Calculated properties

compound, symmetry, method, remark, Pugh's ratio B/G, longitudinal sound velocity [km s⁻¹], transverse speed of sound [km s⁻¹], v_m [km s⁻¹], T_Debye [K], amorphous limit of the lattice thermal conductivity [W/(m K)]
Y2Te, No. 12, r2SCAN+rVV10, "metallic, and in good metals electrons carry most of the heat", 1.81, 4.16, 2.34, 2.61, 252, 0.52
C14H22CoN4O10, No. 2, r2SCAN+rVV10, -, 2.35, 4.06, 2.11, 2.37, 342, 1.1
Y2MgPd4Ge3, P-4m2, r2SCAN meta-GGA, "metallic, and in good metals electrons carry most of the heat", 3.86, 4.51, 1.98, 2.24, 252, 0.67
P2Te4O13, P21/c, r2SCAN+rVV10, -, 1.72, 4.24, 2.42, 2.69, 335, 0.88
Sc4GeC2S, No. 187, r2SCAN meta-GGA, "metallic, and in good metals electrons carry most of the heat", 1.39, 7.66, 4.64, 5.13, 605, 1.5
Mn2BaAsP, No. 107, r2SCAN meta-GGA, -, 1.60, 4.28, 2.50, 2.77, 293, 0.65
CrTaMoO6, C2/c, r2SCAN+U, -, 2.55, 6.97, 3.54, 3.96, 531, 1.6
SnZnP14, No. 62, r2SCAN meta-GGA, -, 1.37, 4.40, 2.68, 2.96, 318, 0.71
CuCoP2O8, No. 11, r2SCAN+U, -, 1.48, 5.27, 3.14, 3.48, 454, 1.2
Cu2NiAsO6, C2/c, r2SCAN+U, -, 2.14, 6.14, 3.30, 3.68, 510, 1.5
Ru2Y3La2, No. 12, r2SCAN meta-GGA, "metallic, and in good metals electrons carry most of the heat", 1.99, 3.51, 1.93, 2.15, 210, 0.44
Sr6Ge2ON, No. 225, r2SCAN+rVV10, "metallic, and in good metals electrons carry most of the heat", 1.46, 4.69, 2.80, 3.10, 311, 0.65
Al3AgCa2, No. 194, r2SCAN meta-GGA, "metallic, and in good metals electrons carry most of the heat", 1.32, 5.98, 3.67, 4.05, 437, 0.97
In4Rh2SrBa, No. 38, r2SCAN meta-GGA, "metallic, and in good metals electrons carry most of the heat", 2.00, 3.41, 1.87, 2.08, 212, 0.46
Zn2Sc6CN, No. 225, r2SCAN meta-GGA, "metallic, and in good metals electrons carry most of the heat", 1.66, 6.88, 3.98, 4.41, 506, 1.2
V2Te3, No. 12, r2SCAN+rVV10, -, 1.75, 2.90, 1.65, 1.83, 185, 0.39
CaTaRh2, P4/mmm, r2SCAN meta-GGA, "metallic, and in good metals electrons carry most of the heat", 2.42, 4.43, 2.29, 2.56, 289, 0.72
monoclinic gallium(III) sulfide, -, r2SCAN meta-GGA, -, 1.47, 4.58, 2.74, 3.03, 323, 0.72
Pd4Ru, No. 87, r2SCAN meta-GGA, "metallic, and in good metals electrons carry most of the heat", 2.88, 4.75, 2.31, 2.60, 315, 0.86
Ga5Ir2Y, No. 71, r2SCAN meta-GGA, "metallic, and in good metals electrons carry most of the heat", 3.81, 3.95, 1.74, 1.97, 226, 0.61
GaZn2Ir4Zr, No. 123, r2SCAN meta-GGA, "metallic, and in good metals electrons carry most of the heat", 2.41, 4.88, 2.52, 2.82, 344, 0.92
MgY8, No. 69, r2SCAN meta-GGA, "metallic, and in good metals electrons carry most of the heat", 1.97, 3.94, 2.17, 2.42, 225, 0.45
Al2CuNi, No. 123, r2SCAN meta-GGA, "metallic, and in good metals electrons carry most of the heat", 2.01, 6.61, 3.61, 4.03, 520, 1.4
Zr4InGa, P4/mcc, r2SCAN meta-GGA, "metallic, and in good metals electrons carry most of the heat", 2.06, 4.99, 2.71, 3.02, 323, 0.74